Calculated properties

When an In atom (with a share of the trapped electrons; neighbours O at 2.18, 2.24, 2.25 and 2.36 Å; nearest metal In at 3.08 Å; 1.6 Å from the defect) at an O vacancy holding one H (charge -1; as H on metal; the missing O was bonded to 2 In and 2 Ga; nearest metals In at 1.6 Å, In at 2.0 Å, Ga at 2.2 Å, Ga at 3.0 Å and Ga at 3.3 Å) in a-InGaO (In:Ga = 2:1) is calculated with HSE06 on r²SCAN geometries (remark: such values missed their lab check, which had only other elements; a learned potential made the glass; it may ionize in a larger cell; metals trap two of the electrons, and in HSE06 such forms are almost never as stable as charge +1; includes a lasting rearrangement of the glass), the quadrupole coupling C_Q of ¹¹⁵In is -169 MHz and the field-gradient asymmetry η is 0.55.